Computed values

With HSEsol, we obtain for tetragonal CdZn₂Te₃ in I-4m2 a calculated band gap of 1.91 eV.
Calculations on monoclinic CoAgCu₂ in C2/m ((001) plane strained biaxially by +2%) with LDA yield a density of states within about 0.2 eV of the Fermi level of 1.027 states/eV per atom, a mean Fermi velocity of 2.611 10⁵ m/s, a spin polarisation near the Fermi level of -66.76 % and a largest spin moment on one atom of 1.534 μB.